DFT results

| Crystal | Space group | Functional | Result |
|---|---|---|---|
| triclinic IrPtPd4Ge8 | P-1, #2 | r²SCAN | average distance from Ir to its 6 nearest neighbors 2.495 Å |
| monoclinic RuIr3Pt2Ni2Si8 | Cm, #8 | r²SCAN | average distance from Ir to its 6 nearest neighbors 2.485 Å; average distance from Ru to its 6 nearest neighbors 2.460 Å |